{"formula": "Ag2SiSSe2", "sg": "Cmc21", "xc": "PBEsol", "energy of formation [eV per atom]": -0.27}
{"formula": "Mg3Sn5O8", "sg": "Cmm2, No. 35", "xc": "rev-vdW-DF2", "energy of formation [eV per atom]": -1.80}
{"formula": "Al8C3N4", "sg": "R-3m", "case": "Cu substituting for Al (next to 1 C and 3 N), 1 in 24", "xc": "LDA", "remark": "doubtful: it includes the strain energy of another functional's geometry", "substitution energy [eV]": 4.93}
{"formula": "CaCo4In6 (001) surface", "sg": "I-42m, No. 121", "case": "4.8 Å film", "xc": "SevenNet-0 (machine-learned potential)", "surface energy [J/m²]": 0.88}
{"formula": "Cu2NiPd4", "sg": "C2/m, No. 12", "xc": "EAM (force field)", "volume [Å³ per atom]": 13.6}
{"formula": "CoAlF6", "sg": "R-3", "xc": "r2SCAN", "volume [Å³ per atom]": 11.3}
{"formula": "VRu2Ga", "sg": "Fm-3m", "xc": "TM", "density of states within about 0.4 eV of the Fermi level [states/eV per atom]": 0.256}
{"formula": "MgPbSSe", "sg": "P-6m2", "xc": "PBEsol", "elastic Debye temperature [K]": 240.7}
{"formula": "Ca4Pd3Zn", "sg": "Pmm2", "xc": "optB88-vdW", "density of states within about 0.4 eV of the Fermi level [states/eV per atom]": 0.459}
{"formula": "In3Al2P5 (100) surface", "sg": "C2, No. 5", "case": "13.5 Å film", "xc": "r2SCAN", "ionization potential [eV]": 4.81}
{"formula": "BaCu2Si", "sg": "Pmmn, No. 59", "case": "neutral Cu(i) defect, 32-atom cell, from the pure elements", "xc": "PET-MAD-S 1.6 (machine-learned potential)", "defect formation energy [eV]": 1.35}
{"formula": "VIn15", "sg": "C2, No. 5", "case": "far pair", "xc": "PBEsol", "remark": "doubtful: the cell, or its vacuum, may be too small for this result", "interaction energy of the pair (negative for attraction) [eV]": -0.162}